## La2PdSi3 in Fmmm, neutral Si antisite on the Pd site, relative to the pure elements, supercell of 24 atoms
r2SCAN+SOC results
remark: doubtful: it includes the strain energy of another functional's geometry
formation energy: 1.4 eV

## cadmium diarsenide (CdAs2) in P41212, (001) surface, thickness t = 20.6 Å
DFT-PBEsol results
E_surf: 0.3 J m⁻²

## Fe2Co2PtNi3 in Pmm2, neutral missing Fe atom (next to 2 Co, 6 Ni and 4 Pt), 32-site supercell
DFT-r2SCAN results
density of states within about 0.4 eV of the Fermi energy: 0.690 states/eV per atom
spin polarization around the Fermi energy: -60.68 %
net spin magnetic moment per cell: 45.67 μ_B
maximum atom-resolved spin moment: 3.256 μ_B

## Pd2Au3In in Fddd, neutral In vacancy, 36-atom cell
GAM results
density of states within about 0.4 eV of the Fermi energy: 0.333 states/eV per atom

## HfPd2Ag(110) surface in P4/mmm, thickness t = 4.8 Å
HSE12s results
theoretical band gap: 0.0 eV

## ordered GaAs0.375Sb0.625 in P1
DFT (LDA) results
density of states within about 0.4 eV of the Fermi energy: 0.055 states/eV per atom

## Bi3Sb3Te8 in C2/m
WC results
theoretical band gap: 0.0 eV

## Hf3TaS2Se6 in P2/m
vdW-DF-C09 results
density of states within about 0.4 eV of the Fermi energy: 0.314 states/eV per atom

## NpAu2Si2(100) surface in I4/mmm, thickness t = 4.2 Å
DFT-HSE06 results
density of states within about 0.2 eV of the Fermi energy: 0.245 states/eV per atom
spin polarization around the Fermi energy: 24.79 %
maximum atom-resolved spin moment: 3.749 μ_B

## MoRu3Si2, (110)-oriented film, thickness ≈ 8 Å, indices referred to the ordered cell, Ni substituted for the outermost Ru
DFT-PBEsol results
density of states within about 0.2 eV of the Fermi energy: 0.431 states/eV per atom

## Cu2TeCl6, neutral missing Te atom in a sheet, 36-site supercell
DFT-PBEsol results
vacuum work function: 6.2 eV

## Mg5Rh6Si(010) surface in Cmmm, thickness t = 6.4 Å
DFT-r2SCAN results
E_surf: 1.7 J m⁻²

## Ti3TaN in Pm-3m, C substituting for N, 1 in 8
AM05 results
density of states within about 0.4 eV of the Fermi energy: 0.701 states/eV per atom

## YPd4Zn8 in C2/m, neutral Y antisite on the Pd site, relative to the pure elements, supercell of 26 atoms
SevenNet-0 (machine-learned potential) results
formation energy: 1.7 eV

## Ti2IrGe2 in P4/mnc, (100) surface, 6.4 Å film
DFT-PBEsol results
density of states within about 0.2 eV of the Fermi energy: 0.687 states/eV per atom

## FeAlGe(001) surface in P4/nmm, thickness t = 16.4 Å
DFT-HSE06 results
vacuum work function: 3.9 eV

## NbSn2(100) surface in I4/mmm, thickness t = 9.1 Å
DFT-HSE06 results
remark: doubtful: it includes the strain energy of another functional's geometry
E_surf: 1.7 J m⁻²

## FeCo2NiSe6 in R3, neutral Ni antisite on the Co site (site 1 of 2), 30-site supercell
DFT-PBEsol results
density of states within about 0.4 eV of the Fermi energy: 0.689 states/eV per atom

## ordered InBiSSe0.5Te1.5 in Imm2
SOGGA results
remark: doubtful: it includes the strain energy of another functional's geometry
E_form: -0.1 eV per atom

## FrLiPo in P4/nmm, neutral missing Fr atom, relative to the pure elements, supercell of 24 atoms
DFT-r2SCAN results
formation energy: 2.5 eV

## KScO2 in P63/mmc
HISS results
theoretical largest spacing between adjacent energy levels near the Fermi level: 6.359 eV
theoretical E_gap (HOMO-LUMO): 6.359 eV

## Pt4Sn in C2/c, neutral missing Sn atom, 30-atom cell, Pt-rich growth conditions
PET-OMAD-S (machine-learned potential) results
remark: doubtful: it relaxed to a cell whose proportions differ from the given one's by over 8%
formation energy: 1.8 eV

## CrB-type strontium monogermanide(001) surface in Cmcm, thickness t = 10.3 Å
DFT (LDA) results
remark: doubtful
vacuum work function: 3.2 eV

## CuAl2-type Ta2Ni in I4/mcm, Ag substituting for Ni, 1 in 8
DFT-PBEsol results
substitutional energy: 2.3 eV